## Sc(Me-amd)2 adsorbed on Sc/Si-terminated ScSi(010) (axes c < a < b), Me-amd: N,N'-dimethylacetamidinate
rev-vdW-DF2 results
remark: the program warned about an electronic state
minimum adsorbate–surface Sc–Si distance: 2.55 Å
shortest Sc-Sc bond length at the adsorbate/surface interface: 3.25 Å
minimum adsorbate–surface N–Sc distance: 2.22 Å
internal Sc-N bond length of the adsorbate: 2.26 Å
length of the longest C-N bond within the adsorbed species: 1.46 Å
length of the longest Sc-C bond within the adsorbed species: 2.40 Å